Computed values

- (010)-oriented NbTiZrN3 surface (Imm2), 8.8 Å slab: PBE DOS near EF (about ±0.2 eV) 0.489 states/eV per atom
- IrTiO4, thin film exposing the (100) face, ~10 Å slab cut parallel to {110} of the tetragonal parent structure, with S occupying the outermost O sites: PBEsol DOS near EF (about ±0.2 eV) 0.593 states/eV per atom
- (110)-oriented NiPdPtCo surface (P4mm), 7.5 Å slab: PBE DOS near EF (about ±0.2 eV) 1.317 states/eV per atom, near-EF spin polarization -63.47 %, largest on-site spin moment 2.068 μ_B
- rock salt ZrN: LDA DOS near EF (about ±0.2 eV) 0.334 states/eV per atom, ⟨vF⟩ 10.19 10⁵ m/s
- (110)-oriented Ga2NiPt surface (P4/mmm), 4.2 Å slab: LDA (remark: doubtful) DOS near EF (about ±0.2 eV) 0.592 states/eV per atom
- (100)-oriented CoFeMn surface (I4mm), 5.6 Å slab: PBEsol (remark: doubtful) DOS near EF (about ±0.2 eV) 1.210 states/eV per atom, largest on-site spin moment 3.679 μ_B
- ZrSnS2Se2 (P2/m): rVV10 DOS near EF (about ±0.2 eV) 0.204 states/eV per atom
- (110)-oriented L10 CuNi surface, 14.0 Å slab: LDA (remark: doubtful) DOS near EF (about ±0.2 eV) 1.316 states/eV per atom